r2SCAN+D3(BJ) gives β-BeO (+3% [100] uniaxial strain) (remark: without LO-TO splitting) a top optical phonon of 996 cm-1. Experiment gives unstrained BeO (bromellite, P63mc) a highest zone-centre phonon of 1097 cm⁻¹ (Raman).
PET-OMat-S (machine-learned potential) gives ZrPbO4 (I41/a) (remark: without LO-TO splitting) a top optical phonon of 620 cm-1.
DFT-PBEsol predicts that ScMnNiPt (F-43m) (remark: without LO-TO splitting) has a top optical phonon of 255 cm-1.
DFT-PBEsol predicts that FeNiP (P4/nmm) (remark: without LO-TO splitting) has a top optical phonon of 466 cm-1.